Simulation summary

La3Ti2N3O4 [I-4m2], +1% uniaxial strain along [110] by MACE-MPA-0 (machine-learned potential) -> total energy per atom referenced to zero strain 0.968 meV atom⁻¹, applied uniaxial stress (σ > 0 for tension) 2.304 GPa
TiO2 [P3121], +1.2% biaxial strain in the (0001) plane by Buckingham (force field) -> total energy per atom referenced to zero strain 0.687 meV atom⁻¹, avg. in-plane stress (+ = tension) 0.424 GPa